DFT results

Formula  Symmetry  Functional  Optical reflectivity R at 450 nm [%]  Optical reflectivity R at 550 nm [%]  Optical reflectivity R at 633 nm [%]  Optical reflectivity R at 650 nm [%]
Ca3YAu4  Im-3m  r²SCAN  43  37  59  62